Simulation summary

the gas-phase dissociative electron attachment e⁻ + SbHCl → SbH + Cl⁻ / r2SCAN-D4//ωB97X-D3(BJ) (remark: not checked against measurements) / thermochemical threshold energy at 0 K: -0.40 eV
T-phase (P42/nmc) ZrO2 (100) film with 8 layers of metal ions and vacuum on both sides, 1 adsorbed NH3 per face per 37 Å² surface unit cell, indices based on a 3.6 × 3.6 × 5.2 Å unit cell / one-shot HSE06 on r2SCAN+rVV10 orbitals and geometries (remark: not checked against measurements; it may have no barrier to the lower form; only metastable) / surface energy (mean of both faces, relative to the crystal and free NH3 at 0 K): 1.0 J/m² / energy relative to the bulk monoclinic (P21/c) phase and free NH3 at 0 K: 377.4 meV per cation
ferroelectric Pca2_1 Hf0.5Zr0.5O2(001) film sandwiched between Mo(110) electrodes under short-circuit conditions, 8 cation planes thick, ordered alloy, bcc Mo strained to fit the film, abrupt single-domain model, polarization counted from cubic fluorite, with 1/2 N added for each outermost cation at its top interface, polarized away from the top interface, planes counted from the interface that the polarization points away from / r2SCAN+rVV10 (remark: not checked against measurements) / mean cation Bader charge in cation plane 1: 2.55 e / mean cation Bader charge in cation plane 2: 2.67 e / mean cation Bader charge in cation plane 3: 2.67 e / mean cation Bader charge in cation plane 4: 2.67 e / mean cation Bader charge in cation plane 5: 2.67 e / mean cation Bader charge in cation plane 6: 2.67 e
WOF4 + Al → WOF3 + AlF reaction with all species adsorbed on W(110) / harmonic transition-state theory on optB88-vdW//rev-vdW-DF2 (remark: the same calculation in rev-vdW-DF2 missed its lab check on barriers; the path may rise further; only an estimate, as no saddle converged) / log10 of the forward rate constant in s⁻¹ (200 °C, per site at unit coverages): 13.0 / log10 of the forward rate constant in s⁻¹ (300 °C, per site at unit coverages): 13.0 / log10 of the forward rate constant in s⁻¹ (400 °C, per site at unit coverages): 13.0 / log10 of the backward rate constant in s⁻¹ (300 °C, per site at unit coverages): -1.5